{"compound": "gaseous RhBrCl2", "method": "PBE0-D3(BJ)//ωB97X-D3(BJ)", "remark": "a ground state's spin is unsure", "singlet–triplet gap (ET − ES) [kJ mol⁻¹]": -13.8, "energy of the quintet relative to the singlet [kJ/mol]": 10.4}